Calculated properties

## CrIr3 (P63/mmc)
DFT (r2SCAN) results
remark: doubtful
volume per atom: 13.7 Å³ per atom